With PBE+D3(BJ), we obtain for a 2D sheet of W2S3Se in No. 6 (1 layer) (remark: doubtful) an electron affinity of 3.46 eV. With GGA-PBE, we obtain for the cubic BAs (110) surface (8.5 Å film) an electron affinity of 4.66 eV.